gaseous P2H4⁺, doublet, cation of: diphosphane by ωB97X-D3(BJ) => ZPE correction 0.964 eV, lowest harmonic vibrational wavenumber 284 cm^-1, harmonic wavenumber of the highest-frequency mode 2529 cm^-1
gaseous GeF⁻, triplet, anion of: fluorogermylidyne radical by ωB97X-D3(BJ) => ZPE correction 0.032 eV, vibrational wavenumber in the harmonic approximation 513 cm^-1
gaseous AlH(NHtBu)⁺, singlet, cation of: (tert-butylamido)hydridoaluminium by ωB97X-D3(BJ) => ZPE correction 3.962 eV
gaseous SiH3(NH2)⁺, doublet, cation of: aminosilane by ωB97X-D3(BJ) => ZPE correction 1.337 eV, lowest harmonic vibrational wavenumber 110 cm^-1, harmonic wavenumber of the highest-frequency mode 3544 cm^-1
gaseous AsH2, name: arsenic dihydride by ωB97X-D3(BJ) => ZPE correction 0.342 eV
gaseous Nb(NH2)4⁺, singlet, cation of: tetraamidoniobium by ωB97X-D3(BJ) => ZPE correction 2.743 eV
gaseous WOCl3⁺, singlet, cation of: trichlorooxotungsten by ωB97X-D3(BJ) => ZPE correction 0.219 eV, lowest harmonic vibrational wavenumber 128 cm^-1, harmonic wavenumber of the highest-frequency mode 1139 cm^-1
gaseous SnH2(NMe2)⁻, singlet, anion of: (dimethylamido)dihydridotin by ωB97X-D3(BJ) => ZPE correction 2.511 eV
gaseous HNEt2⁺, doublet, cation of: diethylamine by ωB97X-D3(BJ) => ZPE correction 4.032 eV
gaseous ZnCl2(PMe3)⁺, doublet, in loosely held pieces, cation of: dichloro(trimethylphosphine)zinc by ωB97X-D3(BJ) => ZPE correction 3.161 eV
gaseous SiH3(tBu), name: (tert-butyl)silane by ωB97X-D3(BJ) => ZPE correction 4.003 eV
gaseous GeCl3(SMe)⁻, doublet, anion of: trichloro(methanethiolato)germane by ωB97X-D3(BJ) => ZPE correction 1.161 eV